H-containing amorphous SiOCN (11 at.% H, simulated as Si40O40N18C10H14), reaction Si-N + NH3 → Si-NH2 + H-N of one molecule with one Si-N bond, at one 1.77 Å bond picked as typical, with the attacked Si bonded to 1 O and 3 N, and the leaving N to 3 Si at angles of 119° and 122° to the bond, before the molecule comes by r2SCAN+rVV10 (remark: the glass is a bond-switching model) => Bader charge of the attacked Si 3.12 e, Bader charge of the leaving N -2.30 e
porous organosilica glass (SiCOH) with Me/Si = 2/3 (simulation cell: Si27C18O45H54), reaction Si-CH3 + H2O → Si-OH + CH4 of one molecule with one Si-CH3 bond, in the TS for one 1.84 Å bond picked for low TS energy, with 3 O and 1 C on the attacked Si and 3 H and 1 Si on the leaving C, whose other bonds make 110°, 111° and 111° with the reacting bond by r2SCAN+rVV10 (remark: the glass is a bond-switching model) => Bader charge of the attacked Si 3.22 e, Bader charge of the leaving C -0.60 e, Bader charge of the molecule's O -1.41 e, Bader charge of the transferred H 0.57 e